Calculated properties

crystal & space group & system & method & solution energy of La [eV] & heat of solution of lanthanum at its solubility limit [eV] & V(cell with one La solute) − V(pristine cell) [Å^3] \\
\hline
Mo$_3$N$_2$ & No. 166 & La at infinite dilution & r2SCAN & 1.67 & 4.32 & 14.2 \\
Hf$_3$N$_4$Zr$_2$ & No. 12 & La at infinite dilution & r2SCAN & 1.73 & 1.73 & 9.0 \\